Simulation summary

At the r²SCANh level, K7PbPdTa7O24 [R3m] shows a formation enthalpy of -2.64 eV/atom.
At the r²SCAN level, LuHf2IrGeAs [Pmmn] shows a formation enthalpy of -1.12 eV/atom.
At the r²SCAN+U level, NiTi7O16 [P21/m] shows a ρ_calc of 4.00 g/cm^3 and a decomposition energy (negative if stable) of 64 meV atom⁻¹.
At the r²SCAN level, B2Mn5Si(110) surface [I4/mcm, No. 140] shows a surface energy γ of 2.42 J/m2.
According to r²SCAN, Sc2ZrGa [P4/mmm] has a rigidity modulus of 50 GPa and a Young's modulus E of 122 GPa.
At the r²SCAN (on a learned potential's structures, which DFT didn't relax again where its forces were small, with any size correction from that potential's own relaxations) level, Nb3O9Pr [Pna21, No. 33] (ion: O, by: vacancy, directions: 1) shows an Em(V_O) along the lowest-barrier path of 0.39 eV.
According to HSE, Ba3(AsO4)2 (barium arsenate) [R-3m, No. 166] has a calculated Eg of 6.28 eV.
According to r²SCAN, GeO4Ti [Cmmm, No. 65] has a ρ_calc of 5.13 g/cm^3 and a decomposition energy (negative if stable) of 14 meV atom⁻¹.
According to HSE06+D3, B15PN16 [P63mc] has a ρ_calc of 2.17 g/cm^3 and a decomposition energy (negative if stable) of 78 meV atom⁻¹.
According to r²SCAN, Zn2Ti3O8 [Cmc21] has a calculated Eg of 2.69 eV.
According to r²SCAN+rVV10, Mo12O47SeTiZr5 [Cm, No. 8] has a cell volume per atom of 15.5 Å³ per atom.
At the r²SCAN level, CdS4Tb2 [Pnma, No. 62] shows a rigidity modulus of 27 GPa and a Young's modulus E of 70 GPa.